Calculated properties

We ran r²SCAN+rVV10//rev-vdW-DF2 on MoCp(CO)2(NO) adsorbed on Mo(321) precovered with 10.8 H per nm² (surface cell area 1.67 nm²) (remark: the same calculation in rev-vdW-DF2 missed its lab check on clean surfaces; an adsorbed state may be short-lived; it may split as it lands) and found that its change in E_ads with respect to the pristine surface (positive = less strongly bound) is 1.77 eV. We ran r²SCAN+rVV10//rev-vdW-DF2 on RhCl₃ adsorbed on the Rh(111) surface precovered with 7.0 × 10^14 CH₃/cm² (surface cell area 1.01 nm²) (remark: the same calculation in rev-vdW-DF2 missed its lab check on clean surfaces; an adsorbed state may be short-lived; it may split as it lands; the slab's lower magnetic state isn't used) and found that its change in E_ads with respect to the pristine surface (positive = less strongly bound) is 1.46 eV. We ran RPBE//rev-vdW-DF2 on atomic H adsorbed on Ru(10-15) precovered with 0.6 cymene per nm² (1.69 nm² cell, cymene: p-cymene) (remark: the same calculation in rev-vdW-DF2 missed its lab check on clean surfaces; the search may have missed a lower arrangement of the layer; the clean surface's cell may differ in width) and found that its change in E_ads with respect to the pristine surface (positive = less strongly bound) is -0.04 eV.